DFT results

Formula & Symmetry & System & Method & Result \\
\hline
Rb4Li4TeSe3 & I4mm & - & HSE & theoretical density 3.609 g/cm3; mean distance to the closest neighbouring atom 2.948 angstrom; a 6.646 angstrom; c 15.30 angstrom; avg. distance from Te to its 4 NNs 2.847 angstrom; avg. distance from Se to its 4 NNs 2.684 angstrom \\
rock salt InN & Fm-3m, No. 225 & -1.5% axial strain in the [110] direction & HSE & lowest zone-center optical phonon frequency (negative if imaginary) 249.3 cm^-1 \\